DFT results

r²SCAN+rVV10 run on β-Si3N4(0001) with 6.0 Si-H and 6.0 NH per nm², etch step (*N)2(*NH)SiH + HF(g) + NH3(g) → (*N)2SiHF···*NH2 + NH3(g) (HF adding across the Si-N back bond (to *NH), with NH3 as the proton's relay), 1.50 nm² cell finished: highest occupied level of the slab (after the step, with any gaseous product gone, relative to vacuum) = -5.47 eV, lowest unoccupied level of the slab (after the step, with any gaseous product gone, relative to vacuum) = -0.91 eV, change in the cell's outward dipole (after the step, with any gaseous product gone, from the surface before the step) = -0.27 e Å
r²SCAN+rVV10 run on (101) α-cristobalite SiO2 bearing 4.9 NH2 groups per nm², etch step (*O)SiF3 + Cl2(g) → *OCl + SiClF3(g) (Cl2 breaking the last Si-O back bond; once the site has reacted with 2 HF), supercell cross-section 1.63 nm² (remark: the surface is metastable, as it has a lower form) finished: highest occupied level of the slab (after the step, with any gaseous product gone, relative to vacuum) = -6.02 eV, lowest unoccupied level of the slab (after the step, with any gaseous product gone, relative to vacuum) = -2.37 eV, change in the cell's outward dipole (after the step, with any gaseous product gone, from the surface before the step) = 0.18 e Å
r²SCAN+rVV10 run on a-Si2N2O with coverages of 1.7 nm⁻² for NH2, 3.4 nm⁻² for OH and 3.4 nm⁻² for NH, etch step (*N)(*O)2Si(NH2) + H2O(g) → (*O)2Si(NH2)(OH) + *NH (H2O breaking the Si-N back bond), attack on the 1.72 Å bond of the Si with pre-reaction bonds to O (1.63, 1.64 Å) and N (1.71, 1.72 Å), in a cell of 1.18 nm² (remark: one patch of a glass that a learned potential made; one site of one small amorphous model; the surface is metastable, as it has a lower form) finished: highest occupied level of the slab (before the step, relative to vacuum) = -5.58 eV, lowest unoccupied level of the slab (before the step, relative to vacuum) = -1.15 eV
r²SCAN+rVV10 run on Ge(111), with one Br on each top Ge atom, etch step Br2(g) → Br (on a further Br) + Br (on the site's neighbour Br and a further Br), with none of the surface's bonds parted (the first reaction of Br2 near the Ge-Ge back bond of (*Ge)3GeBr), 1.25 nm² cell (remark: its k-points omit Γ, so the gap may be too wide) finished: highest occupied level of the slab (before the step, relative to vacuum) = -5.82 eV, lowest unoccupied level of the slab (before the step, relative to vacuum) = -4.51 eV